Simulation summary

[PBEsol] Au2 In1 Ni1(100) surface (I4/mmm, no. 139), slab thickness = 4.0 Å: workfunction = 4.5 eV
[N12] CaPd2InGa, (100) film, about 9 Å thick (on the ordered crystal's own axes), with Sn for the outermost Ga: workfunction = 3.6 eV
[PBEsol] Ga3 La1 Ni1(100) surface (I-4m2, no. 119), slab thickness = 6.3 Å: workfunction = 3.7 eV
[HSE06] Ba1 Sn2 Zn1(001) surface (Cmcm, no. 63), slab thickness = 7.1 Å (remark: doubtful): workfunction = 3.9 eV
[HISS] Cu1 Ni2 Sn4(10-11) surface (R-3m, no. 166), slab thickness = 7.1 Å: workfunction = 4.5 eV
[WC] Bi1 Hf1 O6 Sr2(010) surface (P2₁/c, no. 14), slab thickness = 8.9 Å (remark: doubtful: a missing or small moment may come from starting with too little spin, or none): workfunction = 5.2 eV
[PBEsol] C2 Sc2 V1(010) surface (C2/c, no. 15), slab thickness = 14.5 Å: workfunction = 2.9 eV
[r2SCAN] Ca1 Rh5 Y4(110) surface (P4/mmm, no. 123), slab thickness = 4.8 Å: workfunction = 3.3 eV
[r2SCAN+rVV10] MoP₂ (molybdenum diphosphide) (Cmc2₁, no. 36), (100) surface, slab thickness = 9.4 Å: workfunction = 4.4 eV
[r2SCAN] Hf2TiNbN4 (I-4m2), (100) surface, 8.8 Å film: workfunction = 2.4 eV
[rev-vdW-DF2] ordered PdSe₀.₅S₁.₅(100) surface (P2₁, no. 4), slab thickness = 17.3 Å: workfunction = 4.8 eV
[r2SCAN+SOC] ZrNb2VN4 (Imm2), (100) surface, 7.4 Å film: workfunction = 3.8 eV
[r2SCAN] Fe7 Si1(100) surface (I4/mmm, no. 139), slab thickness = 3.9 Å: workfunction = 4.8 eV
[BLYP] Sc2AlSi2 (P4/mbm), (100) surface, 13.1 Å film: workfunction = 2.8 eV
[r2SCAN+SOC] GaSb (gallium antimonide) (R-3m, no. 166), (10-11) surface, slab thickness = 11.1 Å: workfunction = 4.6 eV; vs observed: GaSb (cubic, F-43m): work function 4.76 eV (300 K)
[PBEsol] Co2 Rh1 Sc3(101) surface (P4/mmm, no. 123), slab thickness = 8.9 Å: workfunction = 3.5 eV
[HSE06] Ag4 Al7(001) surface (C2/m, no. 12), slab thickness = 19.7 Å: workfunction = 4.3 eV
[HSE06] B2 Ir1 Ni3(110) surface (C2/m, no. 12), slab thickness = 10.1 Å: workfunction = 5.1 eV
[LDA] Mo1 Ta1 W2(110) surface (F-43m, no. 216), slab thickness = 11.2 Å: workfunction = 4.9 eV
[r2SCAN-L] Sr1 Zn1(001) surface (Pnma, no. 62), slab thickness = 6.2 Å: workfunction = 2.7 eV
[r2SCAN] In1 Rh1 Zn1 Zr1(110) surface (F-43m, no. 216), slab thickness = 4.6 Å: workfunction = 4.3 eV
[AM05] LaFeGe3 (I4mm), (100) surface, 6.5 Å film: workfunction = 3.7 eV
[HSE06] Co2 La4 Mg3(110) surface (P2/m, no. 10), slab thickness = 9.9 Å: workfunction = 2.8 eV
[optPBE-vdW] Sc5Pd4Zn (P4/mmm), (110) surface, 4.6 Å film: workfunction = 3.6 eV